* bare Ta(110) surface, Mo atom (bonded to 5 Cl, and to 4 Ta of the surface) of intact adsorbed MoCl5, adsorbed at a surface density of 0.81 × 10¹⁴ per cm²: r2SCAN ΔSCF on r2SCAN+rVV10 geometries (remark: not checked against measurements; at best metastable, as a reacted form is lower; less sure for a transition metal in a compound) vacuum-referenced Mo 3d5/2 binding-energy shift from Mo bonded to 6 C in gas-phase molybdenum hexacarbonyl (using the adsorbate-free surface's work function) -2.28 eV, initial-state part of the Mo 3d5/2 shift (relative to Mo bonded to 6 C in gaseous hexacarbonylmolybdenum, after adding the adsorbate-free surface's work function) 0.75 eV, final-state (screening) part of the Mo 3d5/2 shift (relative to Mo bonded to 6 C in gaseous hexacarbonylmolybdenum, after adding the adsorbate-free surface's work function) -3.03 eV
* germanium (100) surface (2×1) whose dimers each carry one hydrogen atom and one SH group, with all the groups on the same side of the row, Mo atom (in ClMoO2; bonded to 2 O and Cl, and to S of the surface) of the adsorbed product of the step S-H* + MoO2Cl2 → S-MoO2Cl* + HCl, adsorbed at a surface density of 0.78 × 10¹⁴ per cm²: r2SCAN ΔSCF on r2SCAN+rVV10 geometries (remark: not checked against measurements; the product may have lower forms; less sure, as electrons probably drifted into a level that the hole pulls down; less sure for a transition metal in a compound) Mo 3d5/2 XPS chemical shift vs. Mo bonded to 2 O and 2 Cl in MoO2Cl2 vapor -3.61 eV, ΔBE_final(Mo 3d5/2) (screening term, vs Mo bonded to 2 O and 2 Cl in gas-phase MoO2Cl2) -2.88 eV
* bare Rh(111) surface, Mo atom (bonded to O and 4 Cl, and to Rh of the surface) of intact adsorbed MoOCl4, adsorbed at a surface density of 1.01 × 10¹⁴ per cm²: PBEsol ΔSCF on r2SCAN+rVV10 geometries (remark: not checked against measurements; at best metastable, as a reacted form is lower; less sure for a transition metal in a compound) ΔBE(Mo 3d5/2) vs. Mo bonded to O and 4 Cl in MoOCl4(g) (adsorbate-free surface work function added) -5.21 eV
* bare InAs (110) substrate, Mo atom (in ClMoO2; bonded to 2 O and Cl, and to As of the surface) of the adsorbed product of the step MoO2Cl2 → MoO2Cl* + Cl*, adsorbed at a surface density of 0.64 × 10¹⁴ per cm²: PBEsol ΔSCF on r2SCAN+rVV10 geometries (remark: not checked against measurements; the product may have lower forms; less sure, as electrons probably drifted into a level that the hole pulls down; less sure for a transition metal in a compound) Mo 3d5/2 XPS chemical shift vs. Mo bonded to 2 O and 2 Cl in MoO2Cl2 vapor -3.96 eV
* bare CoSi2(111), ending in a Si-Co-Si trilayer, Mo atom (bonded to 5 Cl, and to Si and Co of the surface) of intact adsorbed MoCl5, coverage 0.91 per nm²: r2SCAN ΔSCF on r2SCAN+rVV10 geometries (remark: not checked against measurements; at best metastable, as a reacted form is lower; about the mean of a spin-split line; less sure for a transition metal in a compound) vacuum-referenced Mo 3d5/2 binding-energy shift from Mo bonded to 6 C in gas-phase molybdenum hexacarbonyl (using the adsorbate-free surface's work function) -1.16 eV, initial-state part of the Mo 3d5/2 shift (relative to Mo bonded to 6 C in gaseous hexacarbonylmolybdenum, after adding the adsorbate-free surface's work function) 1.69 eV, final-state (screening) part of the Mo 3d5/2 shift (relative to Mo bonded to 6 C in gaseous hexacarbonylmolybdenum, after adding the adsorbate-free surface's work function) -2.85 eV
* 0.5 ML O(3-fold hollow)/W(110)-(2×1), Mo atom (in ClMoO2; bonded to 2 O and Cl, and to O and W of the surface) of the adsorbed product of the step MoO2Cl2 → MoO2Cl* + Cl*, adsorbed at a surface density of 0.88 × 10¹⁴ per cm²: PBEsol ΔSCF on r2SCAN+rVV10 geometries (remark: not checked against measurements; the product may have lower forms; less sure for a transition metal in a compound) work-function-corrected Mo 3d5/2 BE shift (adsorbate-free surface Φ added) relative to Mo coordinated by 2 O and 2 Cl in gas-phase MoO2Cl2 -4.67 eV